hafnium oxide [Pca2₁], Y(Hf)–C(O) center, charge 0, spin 1/2, on the O site with 4 Hf at a mean 2.18 Å, about C1 symmetry, nucleus: O with 1 C at 1.44 Å and 4 Hf at 2.16 to 2.74 Å, 1.44 Å from the atom with the most spin | DD-PBE0 on HSE06 geometries (remark: the electron may be partly the host's own) | ¹⁷O A_iso: -10.5 MHz | ¹⁷O dipolar hyperfine coupling T (A∥ = a_iso + 2T): -18.0 MHz | CQ(¹⁷O): -7.75 MHz | spin density integrated over the atom's Voronoi cell: 0.102 electrons
baddeleyite (zirconia), Ni(Zr), charge 0, spin 1, about C1 symmetry, nucleus: O with 1 Ni at 1.86 Å and 2 Zr at 2.07 to 2.08 Å, 1.86 Å from the atom with the most spin | PBEsol on HSE06 geometries (remark: a lower, rearranged state exists; not a gapped ground state in this method) | ¹⁷O A_iso: -3.63 MHz | ¹⁷O dipolar hyperfine coupling T (A∥ = a_iso + 2T): -0.69 MHz | CQ(¹⁷O): -6.43 MHz | spin density integrated over the atom's Voronoi cell: -0.003 electrons